Computed values

calcium arsenide (CaAs$_{2}$) in P2$_{1}$/m | DFT (r2SCAN) | shortest distance between two atoms 2.499 Å
Ta3AlC in Cmcm | SG4 | density of states within about 0.4 eV of the Fermi level 0.383 states/eV per atom
Al2 N1 P1 (110) surface in Pmc2$_{1}$, 9.0 Å thick | hybrid DFT (HSE06) | computed band gap 2.66 eV
nickel gold telluride (Ni$_{3}$Au$_{3}$Te$_{8}$) in R$\bar{3}$m, arsenic replacing gold (AsAu) (4-fold site), 1 of 6 replaced | DFT (r2SCAN) | substitution energy 0.73 eV
tin platinum sulfide (Sn$_{4}$PtS$_{10}$) in P$\bar{3}$m1, neutral sulfur vacancy defect (VS) (site 2 of 5), 45 atoms per supercell | HISS | computed widest gap near the Fermi level 1.698 eV | computed gap between filled and empty levels 1.698 eV
NiAs-type TiSe, zirconium replacing titanium (ZrTi), 1 of 18 replaced | DFT (PBEsol) | density of states within about 0.4 eV of the Fermi level 0.602 states/eV per atom
beryllium vanadium oxide (BeV$_{2}$O$_{6}$) in C2, neutral oxygen vacancy defect (Va$_{O}$) (site 1 of 3), 36 atoms per supercell | DFT (PBEsol) (remark: doubtful) | computed widest gap near the Fermi level 1.948 eV
Pt3Sn2SeS9 in Cm, sheet, 1 layer | rev-vdW-DF2 | formation energy -0.42 eV per atom
Co$_{2}$Pd$_{2}$Ni$_{3}$ intermetallic in R3m, rhodium replacing cobalt (RhCo) (next to 6 Co, 3 Ni and 3 Pd), doped with 25% rhodium | DFT (r2SCAN) (remark: doubtful) | density of states within about 0.4 eV of the Fermi level 1.087 states/eV per atom
Cs2PdTe2 in Immm, (100) surface, 8.1 Å film | rMS-RPBEl | computed band gap 0.39 eV
Ta$_{3}$WMo$_{8}$ intermetallic in P1, titanium replacing molybdenum (TiMo) (site 1 of 8), 1 of 16 replaced | DFT (r2SCAN) | density of states within about 0.4 eV of the Fermi level 0.500 states/eV per atom
Cs2CaZn2Se3S in Cm | hybrid DFT (HSE06) | formation energy -1.35 eV per atom
Ba4Bi2S in C2/m | PET-OMat-S+D3(BJ) (machine-learned potential) | formation energy -1.20 eV per atom
PdF3 in R-3c, neutral F vacancy, 32-atom cell, Pd-rich | PET-OMAD-S (machine-learned potential) | formation energy 0.89 eV
HfMoFe4 in F-43m | hybrid DFT (HSE06) | density of states within about 0.4 eV of the Fermi level 0.404 states/eV per atom | spin polarisation near the Fermi level 55.15 % | largest spin moment on one atom 2.804 μB
Co$_{7}$Pt$_{6}$ intermetallic in R$\bar{3}$m, (10$\bar{1}$1) surface, 12.1 Å thick | DFT (r2SCAN) | surface energy 1.93 J/m²
Br1 Cs2 N3 in P4/mbm, neutral bromine vacancy defect (VBr), 24 atoms per supercell | DFT (PBEsol) | net spin moment of the cell 1 μB | largest spin moment on one atom 0.014 μB
Sr2OsH6 in Fm-3m, (110) surface, 10.7 Å film | hybrid DFT (HSE06) | surface energy 0.75 J/m²
Ag2 S4 Si1 Zn1 (110) surface in Pmn2$_{1}$, 10.0 Å thick | DFT (PBEsol) | ionization potential 5.60 eV
tungsten molybdenum carbide (W$_{3}$MoC$_{4}$) in P$\bar{6}$m2, (11$\bar{2}$0) surface, 5.8 Å thick | r2SCAN+SOC | density of states within about 0.2 eV of the Fermi level 0.522 states/eV per atom
MgAu$_{2}$Zn intermetallic in Immm | DFT (r2SCAN) | bulk modulus 111 GPa
MgLaPd$_{2}$Zn intermetallic in I$\bar{4}$m2, (100) surface, 4.0 Å thick | PET-OMat-S (machine-learned potential) | surface energy 0.91 J/m²
vanadium molybdenum chromium nitride (VMo$_{2}$CrN$_{4}$) in P$\bar{6}$m2, (11$\bar{2}$0) surface, 6.9 Å thick | hybrid DFT (HSE06) | work function 4.16 eV
hafnium zirconium nitride (Hf$_{3}$Zr$_{6}$N) in Cmc2$_{1}$ | optB88-vdW | density of states within about 0.4 eV of the Fermi level 0.847 states/eV per atom